At the r2SCAN+U+rVV10 shifted to the HSE06 gap level, VK₂Br₆ (C2/m) shows a refractive index at long wavelengths of 2.20, an electronic permittivity of 4.82, a refractive index at 589 nm of 2.34, a birefringence at long wavelengths of 0.236, a birefringence at 589 nm of 0.728 and an onset of direct absorption at 1 per μm of 1.67 eV. At the r2SCAN+rVV10 shifted to the HSE06 gap level, UCs₂O₂Se₂ (C2/m) shows a refractive index at long wavelengths of 2.13, an electronic permittivity of 4.55, a refractive index at 589 nm of 2.40, a birefringence at long wavelengths of 0.369, a birefringence at 589 nm of 0.754 and an onset of direct absorption at 1 per μm of 2.38 eV. At the r2SCAN+rVV10 shifted to the HSE06 gap level, Zn₂BrCl₃ (Pmm2) shows a refractive index at long wavelengths of 1.81, an electronic permittivity of 3.26, a refractive index at 589 nm of 1.84, a birefringence at long wavelengths of 0.028, a birefringence at 589 nm of 0.032 and a Abbe number of 38. According to r2SCAN+rVV10 shifted to the HSE06 gap, C₁₆H₁₂N₂O (P1) has a refractive index at long wavelengths of 1.77, an electronic permittivity of 3.15, a refractive index at 589 nm of 1.83, a birefringence at long wavelengths of 0.254, a birefringence at 589 nm of 0.294 and a Abbe number of 17. At the r2SCAN shifted to the HSE06 gap level, Ba2HfTcO6 (Fm-3m) shows a refractive index at long wavelengths of 2.21, an electronic permittivity of 4.87, a refractive index at 589 nm of 2.29, an onset of direct absorption at 1 per μm of 3.38 eV, a computed onset above band gap of 1.09 eV and an onset of direct absorption at 10 per μm of 3.45 eV. At the r2SCAN shifted to the HSE06 gap level, MgAg₄O₆ (R3̄m) shows a refractive index at long wavelengths of 2.65, an electronic permittivity of 7.03, a refractive index at 589 nm of 2.15, a birefringence at long wavelengths of 0.690, a birefringence at 589 nm of 0.384 and an onset of direct absorption at 1 per μm of 1.28 eV. At the r2SCAN+rVV10 shifted to the HSE06 gap level, CrPS₄ (C2/m) shows a refractive index at long wavelengths of 3.20, an electronic permittivity of 10.2, a refractive index at 589 nm of 3.74, a birefringence at long wavelengths of 0.683, a birefringence at 589 nm of 1.375 and an onset of direct absorption at 1 per μm of 0.85 eV. At the r2SCAN+rVV10 shifted to the HSE06 gap level, BaKI₂Br (Cmcm) shows a refractive index at long wavelengths of 1.80, an electronic permittivity of 3.25, a refractive index at 589 nm of 1.85, a birefringence at long wavelengths of 0.040, a birefringence at 589 nm of 0.047 and a Abbe number of 27. According to r2SCAN shifted to the HSE06 gap, NpNiSr₂S₅ (Cmc2₁) has a refractive index at long wavelengths of 2.43, an electronic permittivity of 5.91, a refractive index at 589 nm of 2.69, a birefringence at long wavelengths of 0.213, a birefringence at 589 nm of 0.329 and an onset of direct absorption at 1 per μm of 1.98 eV. According to r2SCAN shifted to the HSE06 gap, Cu₃Ba₇H₁₇ (P31c) has a refractive index at long wavelengths of 2.09, an electronic permittivity of 4.36, a refractive index at 589 nm of 2.22, a birefringence at long wavelengths of 0.002, a birefringence at 589 nm of 0.009 and an onset of direct absorption at 1 per μm of 2.91 eV. At the r2SCAN+rVV10 shifted to the HSE06 gap level, TiBi₃Ag₃Se₈ (R3̄m) shows a refractive index at long wavelengths of 4.23, an electronic permittivity of 17.9, a refractive index at 589 nm of 4.39, a birefringence at long wavelengths of 0.765, a birefringence at 589 nm of 0.269 and an onset of direct absorption at 1 per μm of 1.01 eV. According to r2SCAN+rVV10 shifted to the HSE06 gap, C₇H₁₃CoN₁₂ (P1̄) has a refractive index at long wavelengths of 1.87, an electronic permittivity of 3.49, a refractive index at 589 nm of 1.93, a birefringence at long wavelengths of 0.248, a birefringence at 589 nm of 0.294 and a Abbe number of 19. According to r2SCAN shifted to the HSE06 gap, CdBeGe₂As₄ (I4̄) has a refractive index at long wavelengths of 3.45, an electronic permittivity of 11.9, a refractive index at 589 nm of 4.21, a birefringence at long wavelengths of 0.039, a birefringence at 589 nm of 0.010 and an onset of direct absorption at 1 per μm of 1.22 eV. At the r2SCAN shifted to the HSE06 gap level, BaKSbO₄ (I4mm) shows a refractive index at long wavelengths of 1.86, an electronic permittivity of 3.47, a refractive index at 589 nm of 1.90, a birefringence at long wavelengths of 0.039, a birefringence at 589 nm of 0.043 and a Abbe number of 35. At the r2SCAN+rVV10 shifted to the HSE06 gap level, ZrHfN₂I₂ (Pmm2) shows a refractive index at long wavelengths of 2.42, an electronic permittivity of 5.84, a refractive index at 589 nm of 2.56, a birefringence at long wavelengths of 0.273, a birefringence at 589 nm of 0.361 and an onset of direct absorption at 1 per μm of 2.60 eV. According to r2SCAN shifted to the HSE06 gap, Tl₂KF₃ (Immm) has a refractive index at long wavelengths of 1.87, an electronic permittivity of 3.51, a refractive index at 589 nm of 1.94, a birefringence at long wavelengths of 0.037, a birefringence at 589 nm of 0.053 and a Abbe number of 18. According to r2SCAN shifted to the HSE06 gap, AmCO₃F (P6̄2m) has a refractive index at long wavelengths of 1.79, an electronic permittivity of 3.20, a refractive index at 589 nm of 1.83, a birefringence at long wavelengths of 0.172, a birefringence at 589 nm of 0.223 and a Abbe number of 22. At the r2SCAN shifted to the HSE06 gap level, Pu₃YRb₄O₁₂ (I4/mmm) shows a refractive index at long wavelengths of 2.17, an electronic permittivity of 4.72, a refractive index at 589 nm of 2.35, a birefringence at long wavelengths of 0.063, a birefringence at 589 nm of 0.048 and an onset of direct absorption at 1 per μm of 2.47 eV. At the r2SCAN+rVV10 shifted to the HSE06 gap level, Na₂TeBr₆ (R3̄) shows a refractive index at long wavelengths of 2.22, an electronic permittivity of 4.91, a refractive index at 589 nm of 2.41, a birefringence at long wavelengths of 0.006, a birefringence at 589 nm of 0.014 and a Abbe number of 7.0. According to r2SCAN+U shifted to the HSE06 gap, CePb₂CsCl₈ (P2/m) has a refractive index at long wavelengths of 1.73, an electronic permittivity of 2.99, a refractive index at 589 nm of 1.76, a birefringence at long wavelengths of 0.066, a birefringence at 589 nm of 0.071 and a Abbe number of 37. At the r2SCAN+U+rVV10 shifted to the HSE06 gap level, ScCo₂KCl₈ (C2/m) shows a refractive index at long wavelengths of 1.75, an electronic permittivity of 3.07, a refractive index at 589 nm of 1.79, a birefringence at long wavelengths of 0.034, a birefringence at 589 nm of 0.038 and a Abbe number of 29. According to r2SCAN+rVV10 shifted to the HSE06 gap, YNdK₂S₄ (P2/m) has a refractive index at long wavelengths of 2.16, an electronic permittivity of 4.67, a refractive index at 589 nm of 2.26, a birefringence at long wavelengths of 0.109, a birefringence at 589 nm of 0.138 and a Abbe number of 14. According to r2SCAN shifted to the HSE06 gap, LaSiP₃ (P2₁/c) has a refractive index at long wavelengths of 3.27, an electronic permittivity of 10.7, a refractive index at 589 nm of 3.81, a birefringence at long wavelengths of 0.073, a birefringence at 589 nm of 0.382 and an onset of direct absorption at 1 per μm of 1.70 eV. At the r2SCAN+rVV10 shifted to the HSE06 gap level, PdKCsCl₆ (P312) shows a refractive index at long wavelengths of 1.81, an electronic permittivity of 3.28, a refractive index at 589 nm of 1.92, a birefringence at long wavelengths of 0.002, a birefringence at 589 nm of 0.005 and a Abbe number of 8.1. At the r2SCAN shifted to the HSE06 gap level, Nb₂SeSBr₂ (Imm2) shows a refractive index at long wavelengths of 3.05, an electronic permittivity of 9.33, a refractive index at 589 nm of 2.05, a birefringence at long wavelengths of 0.213, a birefringence at 589 nm of 1.274 and an onset of direct absorption at 1 per μm of 0.89 eV. At the r2SCAN+rVV10 shifted to the HSE06 gap level, Tl₂KAsBr₆ (R3̄) shows a refractive index at long wavelengths of 2.15, an electronic permittivity of 4.61, a refractive index at 589 nm of 2.27, a birefringence at long wavelengths of 0.001, a birefringence at 589 nm of 0.006 and a Abbe number of 12. At the r2SCAN shifted to the HSE06 gap level, SrZr₄As₆O₂₄ (R3̄) shows a refractive index at long wavelengths of 1.71, an electronic permittivity of 2.91, a refractive index at 589 nm of 1.73, a birefringence at long wavelengths of 0.010, a birefringence at 589 nm of 0.010 and a Abbe number of 46. According to r2SCAN+rVV10 shifted to the HSE06 gap, SrAl2Sb2 (R-3m) has a refractive index at long wavelengths of 3.37, an electronic permittivity of 11.4, a refractive index at 589 nm of 4.26, a birefringence at long wavelengths of 0.022, a birefringence at 589 nm of 0.186 and an onset of direct absorption at 1 per μm of 1.43 eV. According to r2SCAN+rVV10 shifted to the HSE06 gap, BiTb₂Tl₃Se₆ (C2/m) has a refractive index at long wavelengths of 3.07, an electronic permittivity of 9.40, a refractive index at 589 nm of 3.65, a birefringence at long wavelengths of 0.080, a birefringence at 589 nm of 0.181 and an onset of direct absorption at 1 per μm of 2.15 eV. According to r2SCAN+rVV10 shifted to the HSE06 gap, LiHgI3 (Cmc21) has a refractive index at long wavelengths of 2.22, an electronic permittivity of 4.93, a refractive index at 589 nm of 2.38, a birefringence at long wavelengths of 0.166, a birefringence at 589 nm of 0.209 and an onset of direct absorption at 1 per μm of 2.75 eV. At the r2SCAN+rVV10 shifted to the HSE06 gap level, C₁₃H₁₁CdNO₇ (P1̄) shows a refractive index at long wavelengths of 1.83, an electronic permittivity of 3.36, a refractive index at 589 nm of 1.90, a birefringence at long wavelengths of 0.408, a birefringence at 589 nm of 0.497 and a Abbe number of 16. According to r2SCAN+U shifted to the HSE06 gap, TlBi2MnO6 (P1) has a refractive index at long wavelengths of 2.41, an electronic permittivity of 5.81, a refractive index at 589 nm of 2.59, a birefringence at long wavelengths of 0.114, a birefringence at 589 nm of 0.055 and an onset of direct absorption at 1 per μm of 2.41 eV.